DFT results

Compound  Case  Method  Remark  Ir 4f7/2 XPS peak position on a Fermi-referenced binding-energy scale calibrated with one measured line [eV]  Ir 4f7/2 CLS relative to the substrate component [eV]
bare Ir(111)  surface Ir atom (bonded to 9 Ir, and to Cl of the adsorbate; level with the adsorbate-free surface's top heavy atom; one of 5 alike) beside reacted WCl6 (split into Cl5W (on Ir) and Cl (on Ir)), coverage 0.98 per nm²  PBEsol ΔSCF on r2SCAN+rVV10 geometries  its lab check passed, but had no case like this; other products may be lower  60.53  -0.28